First-principles data

HSE06 run on zirconium sulfide ZrS2 (P21/m, no. 11), (100) face, 14.4 Å thin film finished: theoretical E_g = 1.98 eV [experiment: bulk ZrS2 (phase not stated): band gap 1.68 eV (indirect)]